Crystal	Symmetry	Functional	r²SCAN energy gap without spin-orbit interaction [eV]
PbHS	P21/c	r2SCAN	2.11